DFT results

r²SCAN on HSE06 geometries run on bixbyite Y2O3, Ca–vacancy defect pair (Ca_Y–V_O), charge 0, spin 1/2, on the Y site with 6 O at a mean 2.28 Å, about C1 symmetry, nucleus: O with 4 Y at 2.26 to 2.33 Å, 2.3 Å from the atom with the most spin finished: oxygen-17 quadrupole coupling constant (QCC) = -1.07 MHz, integrated spin magnetization in the atom's Voronoi volume = 0.034 electrons
r2SCAN run on In-doped ZnSe (F-43m, 3.4×10²⁰ cm⁻³, 1.56% of Zn sites substituted), neutral impurities periodically arranged on sites of -43m symmetry, cell dimensions from r2SCAN for the undoped crystal (remark: not checked against measurements) finished: interatomic distance from In averaged over its first nearest neighbors (1NN) = 2.636 Å, magnitude of the In off-centring from the lattice site = 0.00 Å, average first-nearest-neighbor (1NN) distance at the host site prior to substitution = 2.454 Å
r2SCAN run on amorphous In-Ga-O with In:Ga = 1:5, O atom (bonded to 1 In and 2 Ga; 2.99 Å from the defect) at an O vacancy (charge 0; the missing O was bonded to 1 In and 2 Ga; nearest metals Ga at 1.3 Å, Ga at 1.8 Å, In at 2.4 Å, Ga at 3.3 Å and Ga at 3.6 Å) (remark: not checked against measurements; a learned potential made the glass; with the core hole its sign may differ) finished: initial-state O 1s core-level shift (CLS) from the mean O binding energy in the defect-free film = -0.59 eV, initial-state ΔBE(O 1s) vs. the same atom without the defect = -0.24 eV
HSE06 run on sphalerite (ZnS), Al–Na defect pair (Al_Zn–Na_Zn), most stable geometry for each charge state (remark: not checked against measurements) finished: formation energy change ΔE_form of the defect in charge state 0 for a -1.5% hydrostatic change in cell volume = 84 meV, formation energy change ΔE_form of the defect in charge state 0 for a +1.5% hydrostatic change in cell volume = -84 meV, formation energy relative to the unstrained crystal at -2% biaxial strain in the (001) plane, most stable orientation, defect charge 0 = 73 meV, formation energy relative to the unstrained crystal at +2% biaxial strain in the (001) plane, most stable orientation, defect charge 0 = -117 meV, E_form(ε = -1%) − E_form(ε = 0), uniaxial σ ∥ [110], q = 0, lowest-energy orientation = 18 meV, E_form(ε = +1%) − E_form(ε = 0), uniaxial σ ∥ [110], q = 0, lowest-energy orientation = -34 meV
DD-r²SCAN run on beta-Si3N4, B–C defect pair (B_Si–C_N), 3-fold Si-coordinated N site, mean distance 1.73 Å, total magnetic moment 0 μB for q = 0 and 1 μB for q = -1 finished: (0/1−) CTL above the VBM = 1.95 eV, (0/1−) CTL below the CBM = 5.00 eV
r²SCAN+rVV10//rev-vdW-DF2 run on reaction Rh(hfac)(CO)2* → Rh(CO)2* + hfac* on Rh(211) precovered with 11.2 B per nm², 1.78 nm² cell, hfac: hexafluoroacetylacetonate (remark: the same calculation in rev-vdW-DF2 missed its lab check on clean surfaces' barriers; the surface itself rearranges; DFT didn't follow the whole path; the slab's lower magnetic state isn't used) finished: Ea from the adsorbed reactant = 0.85 eV, transition-state energy relative to the gas-phase reactant = -3.11 eV
r²SCAN with half a core hole run on a-In–Ga–Zn–O with cation ratio In:Ga:Zn = 1:2:1, O atom (neighbours Ga at 1.85 Å (which has 4 O), Zn at 1.92 Å (4 O), In at 2.06 Å (4 O); 3.03 Å from the defect) at an O vacancy (charge 0; the missing O was bonded to 1 In, 1 Ga and 1 Zn; nearest metals Ga at 1.7 Å, Zn at 1.7 Å, In at 2.9 Å, Ga at 3.1 Å and Ga at 3.2 Å), broadened by 1 eV, energy scale aligned to the experimental peak of ZnO (remark: not checked against measurements; a learned potential made the glass; includes a lasting rearrangement of the glass) finished: O K-edge absorption intensity at the top of peak 1 of 3 (as a cross section) = 0.91 Mb, O K-edge XAS intensity at the top of peak 2 of 3 (as a cross section) = 1.13 Mb, O K-edge absorption cross section at the 3rd of 3 peaks = 0.49 Mb
HISS run on rutile TiO2 (P42/mnm, #136), Cu substituting for Ti (Cu_Ti), M_tot = 4 μ_B at q = +1, M_tot = 3 μ_B at q = 0 (remark: the same atoms are lower as another defect; depends on the cell's size; the host itself traps this carrier about as well; this method missed its lab check) finished: (1+/0) CTL above the VBM = 0.93 eV, (1+/0) CTL below the CBM = 3.22 eV